DFT results

Compound	Space group	Theory	Intraband plasma frequency [eV]
Ge2MnTe4	R-3m, rhombohedral	r2SCAN, from the optical spectrum	1.80